r2SCAN gives Ba3CaSn2O9 (P-3m1) a cell length a of 5.970 Å, a unit-cell edge length c of 7.421 Å, a mass density of 6.042 g cm⁻³ and a mean nearest-neighbour distance of 2.247 Å. r2SCAN gives ZrTaGaC (P-3m1) a D(E) averaged from about 0.2 eV below to about 0.2 eV above E_F of 0.285 states/eV per atom.